Simulation summary

crystal & space group & case & functional & remark & formation energy [eV per atom] & experimental value \\
\hline
MnFePt$_{6}$ & P4/mmm, #123 & - & LDA & doubtful: it includes the strain energy of another functional's geometry & -0.15 & - \\
NaLiTa$_{2}$O$_{6}$ & Amm2, #38 & - & PBEsol & doubtful: it includes the strain energy of another functional's geometry & -2.68 & - \\
Cd$_{7}$S$_{5}$Se$_{2}$ & I-4m2, #119 & - & PBEsol & - & -0.60 & - \\
Lu$_{2}$PN & P4/mmm, #123 & - & MACE-MPA-0 (machine-learned potential) & - & -1.41 & - \\
PtNi$_{3}$SiGe$_{3}$ & Pm, #6 & - & SevenNet-l3i5 (machine-learned potential) & - & -0.41 & - \\
SbAl$_{2}$NP$_{2}$ & I-4m2, #119 & - & PET-OMAD-S (machine-learned potential) & - & -0.22 & - \\
BaCaZr2O6 & P4/mmm & started as P4/mmm (form 1) & PBE & doubtful: it includes the strain energy of another functional's geometry & -3.21 & - \\
KInSTe & Pmm2 & - & PET-OMAD-S (machine-learned potential) & - & -0.68 & - \\
SrInCrO$_{4}$ & I4mm, #107 & - & r2SCAN & not the ground state & -2.24 & - \\
SiSn & P6$_{3}$mc, #186 & - & PBE & - & 0.19 & - \\
SiO2 & C2 & - & SevenNet-0 (machine-learned potential) & - & -2.81 & SiO2 (alpha, P3121): formation enthalpy = -3.1471 eV/atom (298 K) \\
In$_{2}$Ga$_{3}$AlN$_{6}$ & P3m1, #156 & - & PET-OMat-S (machine-learned potential) & - & -0.07 & - \\
CsCl-type PdBe & - & - & r2SCAN & - & -0.58 & - \\
Ti$_{4}$AgCu$_{3}$ & Amm2, #38 & - & PBEsol & - & -0.11 & - \\
Ga$_{2}$Se$_{2}$Te & R3m, #160 & - & optB88-vdW & - & -0.35 & - \\
AuAlTe$_{2}$ & P-3m1, #164 & - & LDA & - & -0.12 & - \\
AuCuMg2Si2 & F222 & - & vdW-DF & - & 0.07 & - \\
ZnC$_{2}$S$_{4}$ & P2$_{1}$/c, #14 & - & rev-vdW-DF2 & - & 0.00 & - \\
ZrGeSiO6 & P2 & - & r2SCAN & - & -2.73 & - \\
TiTaSi$_{2}$ & Pmm2, #25 & - & PET-MAD-S 1.6 (machine-learned potential) & - & -0.38 & - \\
In$_{2}$GaP$_{2}$Sb & P3m1, #156 & - & r2SCAN & - & -0.33 & - \\
HfZrGeSiO$_{8}$ & I-4, #82 & - & MACE-MPA-0 (machine-learned potential) & - & -2.98 & - \\
EuPd2Si2 & I4/mmm & - & PBEsol & - & -0.91 & - \\
B2 LiHg & - & - & MS2 & doubtful: it includes the strain energy of another functional's geometry & -0.42 & formation enthalpy = -20.8 kcal/mol \\